{"formula": "Ba₂LaCu₂TaO₈", "sg": "P4/mmm", "xc": "WC", "density of states within about 0.4 eV of the Fermi energy [states/eV per atom]": 0.171}
{"formula": "Pt3NiAl4", "sg": "R3", "case": "Zn substituting for Ni, 1 in 4", "xc": "DFT-PBEsol", "density of states within about 0.4 eV of the Fermi energy [states/eV per atom]": 0.150}
{"formula": "Rh2Bi", "sg": "Fm-3m", "xc": "LDA (VWN)", "density of states within about 0.4 eV of the Fermi energy [states/eV per atom]": 0.512}
{"formula": "TaNbCN", "sg": "Pmm2", "xc": "DFT-PBE", "density of states within about 0.4 eV of the Fermi energy [states/eV per atom]": 0.520}
{"formula": "rock-salt tin arsenide", "sg": "Fm3̄m", "xc": "DFT (LDA)", "density of states within about 0.4 eV of the Fermi energy [states/eV per atom]": 0.341}
{"formula": "NbRuCuAl", "sg": "Pmmm", "xc": "optB88-vdW", "density of states within about 0.4 eV of the Fermi energy [states/eV per atom]": 0.551}
{"formula": "ZrNb₃C₂N₂", "sg": "P3m1", "xc": "DFT-PBEsol", "density of states within about 0.4 eV of the Fermi energy [states/eV per atom]": 0.365}
{"formula": "PdTa₂S₄Se₂", "case": "As_{Se} (10-fold site) in a sheet, x_As = 25%", "xc": "DFT-r2SCAN", "density of states within about 0.4 eV of the Fermi energy [states/eV per atom]": 0.215}
{"formula": "HfTi₃N₄", "sg": "Pm3̄m", "case": "neutral Oᵢ, supercell of 32 atoms", "xc": "DFT-PBE", "density of states within about 0.4 eV of the Fermi energy [states/eV per atom]": 0.415}
{"formula": "HfZr4N5", "sg": "I4/m", "case": "neutral N vacancy (next to 1 Hf and 5 Zr), 30-atom cell", "xc": "DFT-PBEsol", "density of states within about 0.4 eV of the Fermi energy [states/eV per atom]": 0.337}
{"formula": "beta-lithium aluminide", "sg": "Fd3̄m", "xc": "optB88-vdW", "density of states within about 0.4 eV of the Fermi energy [states/eV per atom]": 0.155}
{"formula": "Ni₂AuSn", "sg": "P4/mmm", "xc": "DFT-PBE", "density of states within about 0.4 eV of the Fermi energy [states/eV per atom]": 0.600}
{"formula": "copper(II) oxide", "sg": "P4₂/mmc", "xc": "r²SCAN+rVV10", "remark": "doubtful: the average over energy may be far from the value at the Fermi level itself, and can even change the other way", "density of states within about 0.4 eV of the Fermi energy [states/eV per atom]": 0.572}
{"formula": "NbSn2S6", "sg": "P-3m1", "case": "Se substituting for S (site 1 of 3), 1 in 24", "xc": "rVV10", "density of states within about 0.4 eV of the Fermi energy [states/eV per atom]": 0.263}
{"formula": "Ti₄NbC₂N₃", "sg": "R3m", "case": "O_{N} (site 1 of 3), x_O = 16.7%", "xc": "DFT-r2SCAN", "density of states within about 0.4 eV of the Fermi energy [states/eV per atom]": 0.396}
{"formula": "Sn₃Ag₄In₅", "sg": "Cm", "xc": "DFT-PBE", "density of states within about 0.4 eV of the Fermi energy [states/eV per atom]": 0.393}